We ran r²SCAN on Na3AgTe4O14 (space group C2/m) and found that its energy of mixing from Ag2Te2O7 and Na2Te2O7 in the Imma structure is -2.476 meV/atom.
We ran GGA-PBEsol on NaAg3Te4O14 (space group C2/m) and found that its energy of mixing from Ag2Te2O7 and Na2Te2O7 in the Imma structure is -1.498 meV/atom.